compound  space group  functional  calculated absorption edge offset above E$_{g}$ [eV]  direct absorption edge (α = 10 μm⁻¹) [eV]  direct absorption coefficient at 589 nm [per μm]  ideal PCE at 0.5 μm absorber thickness (direct transitions only) [%]
C18H18AuN6NaO2S6  P-1  r2SCAN+rVV10 shifted to the HSE06 gap  0.12  2.53  0.00  14.6